| Compound | Case | Method | Lattice constant a [Å] | Lattice constant b [Å] | Mean distance to the nearest neighbour [Å] | Height between the outermost atoms [Å] | Shortest distance from Zr to its first shell of neighbours [Å] | Longest distance from Zr to its first shell of neighbours [Å] |
|---|---|---|---|---|---|---|---|---|
| ZrPtS4 | freestanding sheet | DFT (PBE) | 3.632 | 5.955 | 2.458 | 2.981 | 2.568 | 2.578 |